First-principles data

Formula & Symmetry & System & Method & Remark & Result \\
\hline
BaHfPCl & R3m & - & GGA-PBE & - & N(E) within ~0.2 eV of EF 0.338 states/eV per atom; mean Fermi speed 3.076 10⁵ m/s \\
NbSiC2 & P6_3mc & - & r²SCAN & - & N(E) within ~0.2 eV of EF 0.395 states/eV per atom \\
rock-salt titanium monocarbide & Fm-3m & - & GGA-PBEsol & - & N(E) within ~0.2 eV of EF 0.149 states/eV per atom; mean Fermi speed 5.602 10⁵ m/s \\
lead tantalum oxide PbTaO3 & Pm-3m & - & LDA & - & N(E) within ~0.2 eV of EF 0.404 states/eV per atom \\
NiZnInBi & P3m1 & +0.5% biaxial strain in the (0001) plane & GGA-PBEsol & - & N(E) within ~0.2 eV of EF 0.395 states/eV per atom; mean Fermi speed 8.139 10⁵ m/s; elastic strain energy 0.380 meV/atom; half-trace of the in-plane stress tensor (compression negative) 0.730 GPa \\
mercury bismuth bromide Hg2BiBr & R-3m & - & PBE+D3(BJ) & - & N(E) within ~0.2 eV of EF 0.472 states/eV per atom; mean Fermi speed 6.087 10⁵ m/s \\
tantalum tungsten carbide Ta3WC4 & R-3m & +2% [0001] uniaxial strain & GGA-PBEsol & - & N(E) within ~0.2 eV of EF 0.345 states/eV per atom; elastic strain energy 5.968 meV/atom; uniaxial tensile stress (negative in compression) 8.774 GPa \\
CoPtGeSi & Pmn2_1 & - & GGA-PBE & - & N(E) within ~0.2 eV of EF 0.210 states/eV per atom \\
AgCuAl3 & Cm & +2.4% uniaxial strain along [100] & LDA & - & N(E) within ~0.2 eV of EF 0.321 states/eV per atom; elastic strain energy 2.399 meV/atom; uniaxial tensile stress (negative in compression) 1.542 GPa \\
Li2AuSn intermetallic & F-43m & +2.4% biaxial strain parallel to (111), zero out-of-plane strain & GGA-PBEsol & - & N(E) within ~0.2 eV of EF 0.261 states/eV per atom; mean Fermi speed 10.21 10⁵ m/s; elastic strain energy 8.781 meV/atom; half-trace of the in-plane stress tensor (compression negative) 3.577 GPa \\
cobalt nickel silicide CoNi3Si4 & R3 & - & GGA-PBEsol & - & N(E) within ~0.2 eV of EF 0.273 states/eV per atom \\
Pt7Ni intermetallic & P2/m & biaxially strained by -2% in the (001) plane & GGA-PBEsol & - & N(E) within ~0.2 eV of EF 1.604 states/eV per atom; spin polarisation of the electronic states near the Fermi level -22.78 %; largest on-site spin moment 0.747 μB; elastic strain energy 16.55 meV/atom; half-trace of the in-plane stress tensor (compression negative) -9.784 GPa \\
Fe2Co3Pt3 & P4mm & - & GGA-PBEsol & - & N(E) within ~0.2 eV of EF 0.778 states/eV per atom; spin polarisation of the electronic states near the Fermi level -43.55 %; largest on-site spin moment 2.913 μB \\
Li4Pt2AgAl & R-3m & - & GGA-PBE & - & N(E) within ~0.2 eV of EF 0.273 states/eV per atom \\
half-Heusler NbCoSb & F-43m & biaxially strained by +1.6% in the (001) plane & r²SCAN & doubtful: the average over energy may be far from the value at the Fermi level itself, and can even change the other way & N(E) within ~0.2 eV of EF 1.460 states/eV per atom \\
ordered Hf0.25Ti0.75Si & Pm & +2% biaxial strain parallel to (001), zero out-of-plane strain & r²SCAN & - & N(E) within ~0.2 eV of EF 0.272 states/eV per atom \\